Computed values

Compound, Space group, System, Theory, Remark, Result
Ti adatom on the Al termination of DO22 Al3Ti(103), -, most stable bulk-truncated termination, GGA-PBEsol, the same calculation in r2SCAN missed its lab check on pure metals' adatoms; its lowest form is Ti on Al's site plus Al adatom; may include the magnetism of the slab's underside; uses lower magnetic states in which it wasn't relaxed; this ideal face wouldn't be stable in equilibrium, "migration energy E_m for motion along [010] 1.25 eV; diffusion activation energy parallel to [010], including the defect formation energy, for the stoichiometric crystal at 300 °C 2.24 eV; saddle-point energy for hopping along [010], referenced to the unreconstructed defect 0.66 eV"
Ta4N3, I4/mmm, "neutral vacant tantalum site (VTa), ordered phase of the alloy", PBEsol on r2SCAN geometries, not checked against measurements, defect formation energy with the Ta chemical potential set to bulk Ta 1.24 eV